Calculations on Sc6In5Sn [Immm] with DFT-r2SCAN yield a mean Sc Bader volume of 13.9 Å³, a mean In Bader volume of 30.2 Å³ and a mean Sn Bader volume of 32.9 Å³.

Calculations on Tl2RuCl6 [I4/mmm] with DFT-HSE06 yield a calculated E_g of 1.5 eV.

With DFT-HSE06, we obtain for CsTl₃In₂Cl₆ [C2/m, #12] a calculated direct band gap of 3.08 eV, a calculated SOC-corrected band gap of 2.89 eV and a calculated spin-orbit-corrected direct band-gap energy of 2.97 eV.

Calculations on C₈H₁₀Ag₂N₆O₄S [C2/c, #15] with DFT-HSE06 yield a calculated direct band gap of 3.60 eV and a calculated SOC-corrected band gap of 3.55 eV.

Experimentally, CuGaSeS (I-42d) has an optical gap of 1.92 eV (temperature not clearly stated, probably 77 K, absorption). Calculations on CuGaSeS [Cc, #9] with DFT-HSE06 yield a calculated E_g of 1.7 eV.

With DFT-r2SCAN, we obtain for Sc₃HfFe₈ [R3m, #160] an absolute value of the spin moment μ_S at the Sc site (SOC included) of 0.70 Bohr magnetons, an absolute value of the spin moment μ_S at the Hf site (SOC included) of 0.74 Bohr magnetons, an absolute value of the spin moment μ_S at the Fe site (SOC included) of 2.46 Bohr magnetons and a spin contribution to the total magnetic moment with SOC of 13.66 μB per formula unit.

Calculations on V₄Sn₂CN [P3̄m1, #164] with DFT-r2SCAN yield a real part of the dielectric constant at a wavelength of 633 nm of 2.8 and an imaginary relative permittivity (2nk) at 633 nm of 19.

Calculations on CaAg₂MnBr₆ [R3̄, #148] with r2SCAN+U+rVV10 yield an electron band mass of 0.32 m_0.

With DFT-r2SCAN, we obtain for FeNbN [P4/nmm, #129] a volume per atom of 11 A^3/atom.

With r2SCAN+U, we obtain for Ra₂PuO₂(PO₄)₂ [C2/m, #12] a volume per atom of 16 A^3/atom.

With DFT-r2SCAN, we obtain for BaPtZnIn₂ [P4/nmm, #129] an average QTAIM charge of Ba of 1.29 e, an average QTAIM charge of Pt of -1.36 e, an average QTAIM charge of Zn of -0.26 e and an average QTAIM charge of In of 0.17 e.

Calculations on HfZrTi2N4 [P2/m] with DFT-r2SCAN yield a reflectivity at 450 nm of 44 %, a reflectivity at 550 nm of 77 %, a reflectivity at 633 nm of 86 % and a reflectivity at 650 nm of 87 %.

With DFT-r2SCAN, we obtain for SrIn₃Al [I4mm, #107] a nearest-neighbour In–Al distance of 2.66 angstrom and a nearest-neighbour Sr–In distance of 3.63 angstrom.

Calculations on SrYSn6 [P4/mmm] with DFT-r2SCAN yield a bulk modulus B of 54 GPa.

With r2SCAN+rVV10, we obtain for TlMgBr₂Cl [P4/mmm, #123] a volume per atom of 27 A^3/atom.

With DFT-r2SCAN, we obtain for La2Zn3In5 [Ibam] a perceptual lightness L* of 82, a CIELAB a* of 1, a b* (CIELAB color) of -2 and a metric chroma C*_ab of 2.